DFT results

Task: estimate the r2SCAN+U result for trigonal SrFePuO6 (P-31c).
Answer: m*_DOS (electrons) 9.8 m0, N_c at 300 K 7.7e+20 cm⁻³, ΔE to next CB (same spin) 0.00 eV, ΔE from CBM to opposite-spin CBM 0.16 eV, hole effective mass m_h* 7.0 m0 and m*_DOS,h 7.5 m0

Q: What does r2SCAN shifted to the HSE06 gap give for tetragonal BaGe2P2 (P42mc)?
A: The refractive index perpendicular to the c axis at 589 nm is 4.27 and the RI at 589 nm (along c) is 3.97.

Task: estimate the DFT-r2SCAN result for tetragonal La2MnIr4Ga3 (P-4m2).
Answer: unsigned on-site spin magnetic moment (Mn, w/ SOC) 3.73 μ_B

Q: What does DFT-r2SCAN give for tetragonal CaBi2S2F4 (I4/mmm)?
A: The electric field gradient (EFG) V_zz at calcium nuclei is 0.30 ×10²¹ V/m², the asymmetry parameter of the electric field gradient at Ca is 0.00, the magnitude of the Ca quadrupole coupling constant is 0.295 MHz, the highest NQR transition frequency for Ca is 0.063 MHz, the electric field gradient (EFG) V_zz at bismuth nuclei is 6.20 ×10²¹ V/m² and the asymmetry parameter of the electric field gradient at Bi is 0.00.

Task: estimate the DFT-r2SCAN result for tetragonal Hf3Ru2Cu (P4/mmm).
Answer: C11 329 GPa, C12 113 GPa, C13 117 GPa, C33 272 GPa, C44 79.6 GPa and C66 73.8 GPa

Task: estimate the r2SCAN+rVV10 result for C9H4CoN2O4 (P21/c).
Answer: N 2p electron count per atom (filled states) 3.5, occupied N 2p band centre relative to the VBM -5.84 eV, H 1s electron count per atom (filled states) 0.6 and occupied H 1s band centre relative to the VBM -7.24 eV

Task: estimate the DFT-r2SCAN result for La6C2O3N (C2/m).
Answer: electric field gradient (EFG) V_zz at carbon nuclei 0.14 ×10²¹ V/m², asymmetry parameter of the electric field gradient at C 0.04, electric field gradient (EFG) V_zz at nitrogen nuclei 0.41 ×10²¹ V/m², asymmetry parameter of the electric field gradient at N 0.12, magnitude of the N quadrupole coupling constant 0.203 MHz and highest NQR transition frequency for N 0.158 MHz

Task: estimate the DFT-r2SCAN result for monoclinic Li4CuNpO6 (C2).
Answer: Cu–O nearest-neighbor distance 1.96 Å, Np–O nearest-neighbor distance 1.98 Å and Li–O nearest-neighbor distance 2.05 Å

Q: What does DFT-HSE06 give for monoclinic Ba3Mg2Bi2Sb2 (C2/m)?
A: The calculated E_g is 0.00 eV.

Q: What does r2SCAN+rVV10 give for rhombohedral Na3Ce3PaS8 (R-3m)?
A: The spin splitting between the valence band edges is 2.36 eV and the CBM offset between the two spin channels is 0.23 eV.

Task: estimate the DFT-r2SCAN result for tetragonal TiV5Pd2 (P-4m2).
Answer: reflectance (λ = 450 nm) 58 %, reflectance (λ = 550 nm) 65 %, reflectance (λ = 633 nm) 67 % and reflectance (λ = 650 nm) 68 %

Q: What does r2SCAN+rVV10 give for trigonal Ca3TeSe2 (P-3m1)?
A: The electron effective mass m* is 0.39 m0.

Q: What does DFT-r2SCAN give for rhombohedral Rb2NaAl3F12 (R-3m)?
A: The Al–F nearest-neighbor distance is 1.76 Å, the Na–F nearest-neighbor distance is 2.29 Å and the Rb–F nearest-neighbor distance is 2.85 Å.

Q: What does r2SCAN+rVV10 give for rhombohedral Nb3VSe8 (R-3m)?
A: The formation energy from the elements is -0.94 eV/atom.

Q: What does DFT-r2SCAN give for Sc2MnAl (P4/mmm)?
A: The imaginary part of the dielectric constant due to interband transitions at 0.5 eV is 43, the imaginary part of the dielectric constant due to interband transitions at 0.75 eV is 31, the imaginary part of the dielectric constant due to interband transitions at 1 eV is 31, the imaginary part of the dielectric constant due to interband transitions at 1.25 eV is 21, the imaginary part of the dielectric constant due to interband transitions at 1.5 eV is 16 and the imaginary part of the dielectric constant due to interband transitions at 2 eV is 15.

Q: What does DFT-HSE06 give for rhombohedral Na4Rh3IrS8 (R-3m)?
A: The calculated SOC-corrected band gap is 1.83 eV.

Q: What does DFT-r2SCAN give for rhombohedral Pd3RhTe6 (R3)?
A: The Fermi-level density of states g(E_F) in the presence of SOC is 0.55 per eV per atom.

Q: What does DFT-r2SCAN give for tetragonal Mg2HfZr2 (I4/mmm)?
A: The worst-axis resistivity scaling figure of merit ρ_0 × λ is 28.7 ×10⁻¹⁶ Ω m².

Task: estimate the r2SCAN shifted to the HSE06 gap result for SrI2-type calcium chloride.
Answer: refractive index along the a axis at 589 nm 1.74, b-axis refractive index at 589 nm 1.75 and RI at 589 nm (along c) 1.75
Experiment gives CaCl2 (hydrophilite, Pnnm) a refractive index of 1.605 (at 589 nm).

Task: estimate the DFT-HSE06 result for rhombohedral potassium ytterbium diselenide (R-3m).
Answer: calculated E_g 1.55 eV

Q: What does r2SCAN + spin-orbit coupling give for TiSn7O16 (Immm)?
A: The hole-band spin splitting is 0.00 meV, the linear spin-splitting coefficient for holes is 0.00 eV Å, the spin splitting Δ_CB is 0.00 meV and the conduction-band spin-splitting constant α is 0.00 eV Å.

Task: estimate the r2SCAN+U+rVV10 result for triclinic RbFe2AuCl8 (P-1).
Answer: unsigned on-site spin magnetic moment (Fe, w/ SOC) 3.87 μ_B and unsigned on-site spin magnetic moment (Cl, w/ SOC) 0.14 μ_B

Task: estimate the DFT-HSE06 result for tetragonal Au5InTe (P4/mmm).
Answer: calculated SOC-corrected band gap 0.00 eV

Task: estimate the r2SCAN+rVV10 result for vendidaite (Al2(SO4)(OH)3Cl·6H2O).
Answer: m*_DOS (electrons) 0.50 m0, N_c at 300 K 8.9e+18 cm⁻³, energy difference between the first and second conduction bands 1.98 eV, hole effective mass m_h* 18 m0, m*_DOS,h 16 m0 and N_v at 300 K 1.5e+21 cm⁻³

Q: What does DFT-r2SCAN give for monoclinic Ba5AuO (C2/c)?
A: The total spin moment (SOC included) is 0.24 μB per formula unit.

Task: estimate the DFT-r2SCAN result for hexagonal Ti3RhC2 (P63/mmc).
Answer: Ti–C nearest-neighbor distance 2.09 Å and Ti–Rh nearest-neighbor distance 2.68 Å

Task: estimate the r2SCAN+U result for PbNi3(P2O7)2 (P21/c).
Answer: d ln M/d ln V 0.00 and hydrostatic bulk modulus 105 GPa

Task: estimate the DFT-r2SCAN result for monoclinic NaSr2OsO6 (P21/c).
Answer: worst-axis resistivity scaling figure of merit ρ_0 × λ 647 ×10⁻¹⁶ Ω m² and transport spin polarization P_t 100 %

Q: What does DFT-r2SCAN give for tetragonal CaLa2GeN (P4/mmm)?
A: The reflectance (λ = 450 nm) is 43 %, the reflectance (λ = 550 nm) is 39 %, the reflectance (λ = 633 nm) is 38 % and the reflectance (λ = 650 nm) is 37 %.

Task: estimate the DFT-HSE06 result for trigonal HgInSI (P3m1).
Answer: calculated smallest valence-to-conduction band separation at the same k-point 1.53 eV, calculated SOC-corrected band gap 1.30 eV and calculated direct band gap with SOC 1.30 eV

Q: What does DFT-r2SCAN give for RhTi2S4 (C2/m)?
A: The Bader volume averaged over Rh sites is 14.3 Å3, the Bader volume averaged over Ti sites is 9.1 Å3 and the Bader volume averaged over S sites is 20.8 Å3.

Q: What does r2SCAN shifted to the HSE06 gap give for trigonal Rb3Li2PdF9 (P-3m1)?
A: The refractive index perpendicular to the c axis at 589 nm is 1.58 and the RI at 589 nm (along c) is 1.60.